r2SCAN meta-GGA gives B2PSb [I-42d] a shear modulus (Hill average) of 126.6 GPa, a Young's modulus (Hill average) of 289.2 GPa, an elastic constant C11 of 272.2 GPa, an elastic constant C12 of 62.74 GPa and an elastic constant C13 of 69.82 GPa.
PET-OMAD-S (machine-learned potential) predicts that GePbSi3C4Sn [P1] has a shear modulus (Hill average) of 88.91 GPa, a Young's modulus (Hill average) of 219.3 GPa, a highest zone-centre vibration of the computed cell of 765.1 cm⁻¹, an energy of mixing from GeSi4C4Sn and GePb4C4Sn in the I-4 structure of 25.07 meV/atom, a Poisson's ratio (Hill average) of 0.233 and a longitudinal speed of sound in a polycrystal of 6.478 km/s.
MACE-MPA-0 (machine-learned potential) predicts that Ti4InAl [P-6m2] has a shear modulus (Hill average) of 64.56 GPa, a Young's modulus (Hill average) of 165.2 GPa, an elastic constant C11 of 223.0 GPa, an elastic constant C12 of 112.2 GPa, an elastic constant C13 of 52.48 GPa and an elastic constant C33 of 245.3 GPa.
PET-MAD-S 1.6 (machine-learned potential) predicts that KRbGeAs2 [Ima2] has a shear modulus (Hill average) of 10.04 GPa, a Young's modulus (Hill average) of 25.95 GPa, a highest zone-centre vibration of the computed cell of 270.9 cm⁻¹, an energy of mixing from Rb2GeAs2 and K2GeAs2 in the Ibam structure of 3.002 meV/atom, a Poisson's ratio (Hill average) of 0.293 and a longitudinal speed of sound in a polycrystal of 3.110 km/s.
PET-OMat-S (machine-learned potential) predicts that MgAu2Al [P63/mmc] has a shear modulus (Hill average) of 37.45 GPa, a Young's modulus (Hill average) of 99.21 GPa, an elastic constant C11 of 154.2 GPa, an elastic constant C12 of 76.52 GPa, an elastic constant C13 of 63.10 GPa and an elastic constant C33 of 137.9 GPa.
DFT-LDA predicts that half-Heusler NaZnSb has a shear modulus (Hill average) of 30.17 GPa, a Young's modulus (Hill average) of 74.83 GPa, an elastic constant C11 of 88.78 GPa, an elastic constant C12 of 27.55 GPa, an elastic constant C44 of 29.88 GPa and a Poisson's ratio (Hill average) of 0.240.
PET-MAD-S 1.6 (machine-learned potential) gives Al6NP5 [P3m1] a shear modulus (Hill average) of 46.22 GPa, a Young's modulus (Hill average) of 118.5 GPa, an elastic constant C11 of 148.9 GPa, an elastic constant C12 of 70.37 GPa, an elastic constant C13 of 45.42 GPa and an elastic constant C33 of 197.4 GPa.
MEAM (force field) gives MnFeCo2Ni6 [Pm] a shear modulus (Hill average) of 79.57 GPa, a Young's modulus (Hill average) of 209.7 GPa, a highest zone-centre vibration of the computed cell of 303.9 cm⁻¹, an energy of mixing from FeCoNi3 and MnCoNi3 in the R3m structure of -3.583 meV/atom, a Poisson's ratio (Hill average) of 0.318 and a longitudinal speed of sound in a polycrystal of 5.883 km/s.